Computed values

Calculations on the (0001) surface of Ag-Sn compound Ag3Sn (space group P63/mmc, #194) (7.1 Å film) with WC (remark: doubtful: the k-mesh, or the interpolation on it, may be too coarse) yield a density of states within about 0.2 eV of the Fermi level of 0.349 states/eV per atom.

With DFT-r2SCAN, we obtain for the neutral N_i defect in Zr6NO2 (space group Pnnm, #58) (36-atom cell) a largest shift of a host atom of 0.096 Å.

Calculations on the Ti_Mn defect in a sheet of MnAsSe4 (25% Ti) with DFT-HSE06 yield a net spin moment of the cell of 7.962 μB and a largest spin moment on one atom of 3.355 μB.

Calculations on the (100) surface of W-Ag compound WAg (space group Cmme, #67) (6.3 Å film) with DFT-PBEsol yield a calculated band gap of 0.0 eV.

Calculations on the Ge_P defect (next to 4 Al) in GaAl5N4P2 (space group P3m1, #156) (1 in 8) with DFT-PBEsol yield a calculated gap between filled and empty levels of 0.000 eV.

With DFT-r2SCAN, we obtain for the LaRuNAs(100) surface (space group P4/nmm, #129) (8.1 Å film) a density of states within about 0.2 eV of the Fermi level of 0.316 states/eV per atom.

With DFT-PBEsol, we obtain for the (10-11) surface of Rh-Sn compound Rh3Sn4 (space group R-3m, #166) (7.0 Å film) a work function of 4.4 eV.

With PET-OMat-S (machine-learned potential), we obtain for the (010) surface of MgCu2O3 (magnesium copper oxide) (space group Pmmn, #59) (14.0 Å film) a surface energy of 1.3 J/m2.

Calculations on the Y-Cu-In compound Y2Cu2In (space group C2/m, #12) with DFT-PBEsol yield a volume of 21 Å³/atom.

Calculations on the Ta-Au compound Ta3Au2 (space group I4/mmm, #139) with SevenNet-l3i5 (machine-learned potential) yield a volume of 18 Å³/atom.

With DFT-HSE06, we obtain for the (0001) surface of RbMo3Se3 (rubidium molybdenum selenide) (space group P63/m, #176) (8.9 Å film) an electron affinity of 4.0 eV.

With DFT-PBEsol, we obtain for Ru2NiCuAl4 (space group I4mm) a volume of 13 Å³/atom.

Calculations on the neutral Rb_Au defect in Rb-K-Au-Bi compound Rb3K2AuBi2 (space group R-3m, #166) (32-atom cell, from the pure elements) with DFT-r2SCAN yield a formation energy of 1.7 eV.

With DFT-HSE06, we obtain for the Ta_W defect in Ti-W-Al compound Ti3W3Al2 (space group R32, #155) (1 in 12) a density of states within about 0.4 eV of the Fermi level of 0.672 states/eV per atom.

Calculations on the neutral V_Pd defect in Sr-Pd-In compound SrPdIn (space group P-6m2, #187) (36-atom cell, from the pure elements) with DFT-r2SCAN (remark: doubtful) yield a formation energy of 1.3 eV.

Calculations on the RbGeF2Cl(010) surface (space group P21/m, #11) (9.0 Å film) with HISS yield an ionization potential of 6.9 eV.

With DFT-PBEsol, we obtain for the W_Ta defect in SrTa3O6 (strontium tantalum oxide) (space group R3m, #160) (1 in 15) a density of states within about 0.4 eV of the Fermi level of 0.395 states/eV per atom.

Calculations on the (001) surface of Sc2TaNbGe2 (scandium tantalum niobium germanide) (space group P-4m2, #115) (22.1 Å film) with vdW-DF-C09 yield a work function of 2.2 eV.

Calculations on Al substituting for Zn in YRh2Zn3 (space group P6/mmm) (1 in 18) with DFT (LDA) yield a density of states within about 0.4 eV of the Fermi level of 0.642 states/eV per atom.

With DFT-HSE06, we obtain for the neutral v_K defect in K2AgVCl6 (potassium silver vanadium chloride) (space group P-3m1, #164) (30-atom cell) a density of states within about 0.4 eV of the Fermi level of 0.237 states/eV per atom, a spin polarisation near the Fermi level of 64.25 %, a net spin moment of the cell of 5 μB and a largest spin moment on one atom of 1.726 μB.

With r2SCAN+D3(BJ)-ATM, we obtain for the ScAsSe(001) surface (space group Pnma, #62) (13.6 Å film) an ionization potential of 4.9 eV.

With DFT-PBEsol, we obtain for the neutral Ba_i defect in Ba-Ir-Zn-In compound BaIrZnIn (space group R3m, #160) (32-atom cell) a density of states within about 0.4 eV of the Fermi level of 0.595 states/eV per atom.

Calculations on the Bi_Ta defect (site 1 of 2) in 4Hb-tantalum diselenide (space group P63/mmc, #194) (1 in 16) with HISS (remark: doubtful: the cells may differ in a second way, such as a distortion that only some of them made, so their differences needn't come from the stated change) yield a density of states within about 0.4 eV of the Fermi level of 0.353 states/eV per atom.

With DFT-PBEsol, we obtain for the Sr-Mg-Pt-In compound SrMg2PtIn (space group I4mm, #107) (remark: without LO-TO splitting) a highest zone-center phonon of 270 cm-1.